DFT results

Q: What does transition-state theory on r²SCAN+rVV10 give for the reaction HfCp(NMe2)3 → C11H22HfN3* + H* (by C-H scission; HfCp(NMe2)3 = (cyclopentadienyl)tris(dimethylamido)hafnium) at a full inhibitor layer of N,N-dimethylaniline (bound by PhNMe2 → C8H10N* + ½ H2; 1.9 per nm²), less one molecule per cell, on clean ruthenium (0001) surface (1.57 nm² cell, gas at 10 Pa) (remark: not checked against measurements; with estimated vibrations)?
A: The log10 of the pre-exponential factor for the reaction from the adsorbed state in s⁻¹ at 250 °C is 8.4, the log10 of the rate constant from the adsorbed state in s⁻¹ at 250 °C is 10.5, the log10 k$_{r}$ (reverse reaction, k$_{r}$ in s⁻¹) at 250 °C is 5.1 and the log10 of the reactive sticking probability at 250 °C is 0.0.

Task: estimate the PBEsol + Boltzmann transport with a constant mean free path result for rutile NbO$_{2}$ (r2SCAN structure) (remark: not checked against measurements; the lattice has imaginary phonons at 295 K in one or more functionals).
Answer: relative resistivity change in a transverse magnetic field (orbital effect, averaged over three axes, B times mean free path of 100 T nm) 0.18 %, relative resistivity change in a transverse magnetic field (orbital effect, averaged over three axes, B times mean free path of 1000 T nm) 9.9 %, orbital Δρ/ρ (B ∥ I, three-axis average, Bℓ = 100 T nm) 0.12 % and orbital Δρ/ρ (B ∥ I, three-axis average, Bℓ = 1000 T nm) 6.0 %

Task: estimate the r²SCAN with semicore states result for an In atom (bonded to 6 O at 2.10 to 2.30 Å) in In-Ga-O in the amorphous phase (In:Ga at. ratio 3:1) (defect-free, quenched sample 4) (remark: such values missed their lab check, which had only other elements; a learned potential made the glass; the sign means little, as η is near 1).
Answer: indium-115 quadrupolar coupling C_Q 213 MHz

Task: estimate the ωB97M-V//ωB97X-D3(BJ) result for the Ti(C2H5)I3···Zn(C2H5)I product complex formed by gas-phase ligand exchange between TiI4 and Zn(C2H5)2 (singlet) (remark: not checked against measurements).
Answer: enthalpy relative to the separated reactants at 298 K -86.7 kJ mol⁻¹

Task: estimate the r²SCAN+rVV10 result for polar orthorhombic (Pca21) ZrO2 with Nb on 12.5% of the cation sites and compensating vacancies on 3.12% of the cation sites (stress-free, one quasi-random Zr27Nb4O64 cell).
Answer: mass per unit volume 5.963 g cm⁻³ and effective polar-mode frequency 294 cm^-1

Task: estimate the r²SCAN+rVV10 result for a ferroelectric o-phase (Pca21) Hf$_{0.5}$Zr$_{0.5}$O$_{2}$ (001) layer between two grounded W (110) contacts (8 cation planes thick, ordered alloy, bcc W strained to fit the film, abrupt single-domain model, polarization counted from cubic fluorite, with 1/2 O removed and 1/2 F added for each outermost cation at its top interface, polarized toward the top interface, at the interface that the polarization points away from) (remark: not checked against measurements).
Answer: height of the first electrode layer above the film's outermost cations 2.80 Å, buckling of the first electrode layer 0.22 Å, Bader charge summed over the near half of the electrode, per interface area 3.23 e/nm², ⟨q$_{Bader}$⟩ of the film's outermost O atoms -1.26 e and Δz$_{max}$ of the film's O beyond its outermost cations 1.49 Å

Task: estimate the r²SCAN+rVV10 result for the Ruddlesden-Popper phase Sr$_{2}$TiO$_{4}$ with 1 Ba substituted for Sr in a cell of 4 formula units (stress-free, space group P4mm) (remark: not checked against measurements).
Answer: effective CN of Ba atoms 8.8, largest deviation of Ba from its ideal lattice site 0.09 Å, average Ti bond length 1.958 Å, shortest Ti bond length 1.941 Å, effective CN of Ti atoms 6 and largest deviation of Ti from its ideal lattice site 0.05 Å

Q: What does RPBE ΔSCF on r²SCAN+rVV10 geometries give for a surface Ti atom (bonded to 5 N, and to Ru of the adsorbate; 0.1 Å above the adsorbate-free surface's top heavy atom) beside the adsorbed product of the step Ru(dmbd)(CO)3 → Ru(dmbd)(CO)2* + CO* (dmbd = 2,3-dimethylbutadiene) on clean TiN(100) surface (coverage 0.86 per nm²) (remark: its lab check passed, but had no case like this; its calibration, in a metal, may not carry over; the product may have lower forms)?
A: The Ti 2p3/2 binding energy (referenced to the Fermi level, calibrated to one measured line) is 455.08 eV.

Q: What does r²SCAN+rVV10 give for w-Al$_{0.67}$Sc$_{0.33}$N:B with B at 16.7% of cation sites ((0001) film at -3% biaxial strain, one quasi-random Al24Sc16B8N48 cell, uniform polarization reversal through the layered hexagonal structure) (remark: this method missed its lab check; real films switch at far lower fields)?
A: The intrinsic coercive field from max. dE/dP along the path, forward switching is 33.1 MV/cm and the theoretical intrinsic coercivity from the steepest slope of the polarization-reversal path, backward is 30.5 MV/cm.

Q: What does r²SCAN+rVV10 give for one Ar atom in GeS$_{2}$ in non-crystalline form (at one cell's bottleneck, centred 2.48 Å from the nearest atom of the undisturbed glass, closest contact Ar to S 3.02 Å, at the transition state) (remark: a learned potential made the glass; the top is approximate, as no saddle converged)?
A: The net charge on the Ar atom by Bader partitioning is -0.03 e, the max. glass-atom displacement is 0.65 Å and the glass strain energy is 0.37 eV.

Q: What does HISS give for one F atom replacing one O atom in a-InGaZnO$_{4}$ at a reduced density of 4.75 g/cm³ (at an O site originally bonded to Ga at 1.88 Å, Zn at 2.01 Å, In at 2.26 Å, In at 2.45 Å) (remark: a learned potential made the glass; not checked against measurements; one site in one model)?
A: The reaction energy for filling the oxygen vacancy with ½F$_{2}$ (charge state 0 → +1, Fermi level at the CBM, negative if favorable) is -4.79 eV and the reaction energy for filling the oxygen vacancy with ½F$_{2}$ (charge state +2 → +1, Fermi level at the CBM, negative if favorable) is -5.57 eV.

Q: What does ωB97X-D3(BJ) give for gaseous CH3CF=CH2⁺ (doublet, cation of: 2-fluoropropene)?
A: The vibrational zero-point energy is 1.930 eV.

Task: estimate the LAK on r²SCAN geometries result for a Zn atom (bonded to 4 O at 1.87 to 2.04 Å) in non-crystalline In–Ga–Zn oxide with [In]:[Ga]:[Zn] = 1:1:4 (defect-free, quenched sample 3) (remark: such values missed their lab check; a learned potential made the glass; the sign means little, as η is near 1).
Answer: zinc-67 quadrupolar coupling C_Q -20.1 MHz

Q: What does B2GP-PLYP-D3(BJ)//ωB97X-D3(BJ) give for gaseous GaH3(SMe2) (name: (dimethyl sulfide)trihydridogallium) (remark: not checked against measurements)?
A: The first vertical ionization energy is 9.86 eV.

Q: What does DFT (PBEsol) give for polar orthorhombic (Pca21) ZrO2 with La on 6.25% of the cation sites and Nb on 6.25% of the cation sites (stress-free, one quasi-random Zr28La2Nb2O64 cell, single domain, axis 1 the long one and 3 along the polarization as counted from fluorite) (remark: not checked against measurements)?
A: The piezoelectric tensor element e33 is -1.83 C/m2, the piezoelectric tensor element e31 is -1.92 C/m2, the piezoelectric tensor element e32 is -1.83 C/m2, the piezoelectric tensor element e15 is -0.29 C/m2 and the piezoelectric tensor element e24 is 0.85 C/m2.

Task: estimate the r²SCAN+rVV10 result for the reaction S(g) → S(surface) on copper (110) surface, bare before adsorption, with 11.2 × 10¹⁴ S atoms/cm² adsorbed (0.72 nm² cell) (remark: this method missed its lab check; a rebuilt layer, which a real surface needn't reach).
Answer: mean reaction energy between zero coverage and this coverage -4.39 eV

Task: estimate the DFT (PBEsol) result for the polar o-phase of HfO$_{2}$ (Pca2_1) with Si substituting 6.25% of the cations and 1.56% of the O sites left vacant without charge compensation (stress-free, one quasi-random Hf30Si2O63 cell, uniform polarization reversal through the tetragonal structure) (remark: the same calculation in r2SCAN+rVV10 missed its lab check; the tetragonal structure is distorted; real films switch at far lower fields).
Answer: intrinsic coercive field from max. dE/dP along the path, forward switching 13.1 MV/cm and theoretical intrinsic coercivity from the steepest slope of the polarization-reversal path, backward 13.6 MV/cm

Task: estimate the DD-PBE0 on HSE06 geometries result for substitutional Cu on the Al site in corundum (Al$_{2}$O$_{3}$) (charge +1, spin 1/2, about C1 symmetry, nucleus: Cu with 6 O at 1.86 to 1.99 Å, part of the defect and with the most spin) (remark: transition-metal guests' couplings missed their lab check; much of the isotropic part may be the PAW potential's error; the orbital term is left out, and may be large).
Answer: ⁶³Cu isotropic hyperfine constant -344 MHz

Q: What does RPBE//rev-vdW-DF2 give for the reaction H$_{2}$* + I* → HI* + H* on Mo(110) (remark: not checked against measurements)?
A: The reaction energy for separately adsorbed reactants and products is 1.42 eV.

Q: What does hybrid DFT (HSE06) give for substitutional Al on the Si site complexed with H at an interstitial site in 4H-SiC (#186) (4H polytype, charge -1, spin 1/2, on the quasi-cubic site of Si, about Cs symmetry, nucleus: Si with 4 C at 1.88 to 1.89 Å, 3.98 Å from the atom with the most spin) (remark: this charge is never the stable one; the isotropic part lacks core polarization)?
A: The ²⁹Si isotropic hyperfine coupling constant is -30.3 MHz and the axial component b of the ²⁹Si hyperfine tensor (A∥ = a + 2b) is -2.94 MHz.

Q: What does DFT (PBEsol) give for HfTe$_{3}$ (#11) (r2SCAN structure, axes b < a < c) (remark: without dispersion, so weakly bound layers or chains may lie too far apart)?
A: The ⟨v$_{F}$⟩ is 6.83 ×10⁵ m/s.

Q: What does DFT (r2SCAN) give for polar orthorhombic (Pca21) Hf$_{0.5}$Zr$_{0.5}$O$_{2}$ ((001) film at +2% biaxial strain, one quasi-random Hf16Zr16O64 cell, single domain, axis 1 the long one and 3 along the polarization as counted from fluorite) (remark: not checked against measurements)?
A: The elastic stiffness C$_{44}$ is 86 GPa, the elastic stiffness C$_{55}$ is 65 GPa and the elastic stiffness C$_{66}$ is 102 GPa.

Q: What does RPBE give for the Σ29 (730)[001] symmetric tilt grain boundary in bcc Ta (remark: not checked against measurements)?
A: The work of separation per unit area is 3.26 J m⁻².

Q: What does a collision-limit estimate on ωB97M(2)//PBE0-D3(BJ) give for the gas-phase reaction ZnH(iPr) → ZnH + iPr (remark: not checked against measurements)?
A: The log10 of an upper bound on the high-pressure rate constant in s⁻¹ at 200 °C is -11.3, the log10 of an upper bound on the high-pressure rate constant in s⁻¹ at 300 °C is -6.2 and the log10 of an upper bound on the high-pressure rate constant in s⁻¹ at 400 °C is -2.6.

Q: What does optB88-vdW//r²SCAN+rVV10 give for Mo(CO)6 adsorbed on a full inhibitor layer of hexafluoroacetylacetone (enol) (bound by Hhfac → C5HO2F6* + ½ H2; 2.0 per nm²), less one molecule per cell, on clean tungsten (110) surface (1.48 nm² cell) (remark: not checked against measurements)?
A: The molecular E$_{ads}$, negative for exothermic adsorption is -3.33 eV.

Task: estimate the HSE06-D3//r²SCAN+rVV10 result for Si(OEt)4 adsorbed on bare anatase TiO2(101) (coverage 0.52 per nm², reacted: split into SiC6H15O3 (on O and Ti) and C2H5O (on Ti), 1 Si-O bond opened) (remark: not checked against measurements; other products may be lower).
Answer: reactive chemisorption energy, gas-phase reference (negative = exothermic) -2.44 eV

Q: What does r²SCAN-D4//PBE0-D3(BJ) give for the gas-phase reaction TaF5 + H2S → TaF4(SH) + HF (remark: not checked against measurements; the saddle lies below the separated products; the barrier from the reactants' complex may be much higher)?
A: The one-step enthalpic barrier at 298 K, measured from the isolated reactants is 24.5 kJ mol⁻¹.

Q: What does r²SCAN ΔSCF on r²SCAN+rVV10 geometries give for a surface Ru atom (bonded to H, 6 Al and 4 Ru, and to C of the adsorbate; 0.1 Å above the adsorbate-free surface's top heavy atom; one of 2 alike) beside reacted GaMe3 (split into CH3Ga (on Ru), CH3 (on Ru) and CH3 (on Al and Ru)) on clean RuAl(110) surface (coverage 1.00 per nm²) (remark: its lab check passed, but had no case like this; its calibration, in a metal, may not carry over; other products may be lower)?
A: The Ru 3d5/2 binding energy (referenced to the Fermi level, calibrated to one measured line) is 278.77 eV.

Task: estimate the HSE06 on r²SCAN geometries result for ZnO (P63mc) with Sc on 6.25% of the Zn sites (2.6×10²¹ cm⁻³) (periodic array of neutral dopants, at the undoped r2SCAN lattice, no spin-orbit coupling) (remark: not checked against measurements).
Answer: n/N$_{D}$ 1 and computed E$_{C}$ − E$_{V}$ of the undoped host 2.514 eV

Q: What does transition-state theory on r²SCAN+rVV10 with RPBE's prefactor give for H_1 on Ni(111) (remark: this method missed its lab check on barriers; only a scale, as the barrier is under 3 kT)?
A: The jump rate per path along the easiest diffusion direction at 400 °C is 1.2e+12 s⁻¹.

Q: What does B2GP-PLYP-D3(BJ)//ωB97X-D3(BJ) give for the gas-phase dissociative ionization e⁻ + EtCOOH → CH3CH2CO2⁺ (rearranged) + H + 2 e⁻ (parent molecule: propionic acid) (remark: this method's mean absolute error is over its lab check's limit)?
A: The thermodynamic energy threshold E$_{thr}$ at 0 K is 11.54 eV.

Q: What does LAK on r²SCAN geometries give for an O atom (bonded to 1 Ga and 3 Zn; 2.73 Å from the defect) at interstitial H (charge -1; as H on metal; nearest metals Ga at 1.6 Å, Ga at 2.0 Å, Zn at 2.6 Å, Zn at 3.1 Å and In at 3.3 Å) in non-crystalline In–Ga–Zn oxide with [In]:[Ga]:[Zn] = 2:1:3 (remark: such values missed their lab check; a learned potential made the glass; usually not the lowest form at this charge)?
A: The NQCC C_Q for ¹⁷O is 2.19 MHz.